{"compound": "single Ta adatom on the adsorbate-free Ti-terminated TiN(111) face", "method": "rev-vdW-DF2", "nearest-neighbour distance to Ti at the preferred adsorption site [angstrom]": 2.61, "adatom height at the lowest-energy site, relative to the outermost atom of the clean surface [angstrom]": 1.99, "Bader charge at the preferred adsorption site [e]": -0.63, "abs(μ_spin) on the adatom (Hirshfeld, lowest site) [μ_B]": 1.49}